First-principles data

[Au(NH₃)(H₂O)]+ (solvent: water), singlet state, linear geometry by B3LYP-D4/C-PCM with no outer waters => length of the Au–ammine bond 2.040 Å, Au–OH2 bond length 2.092 Å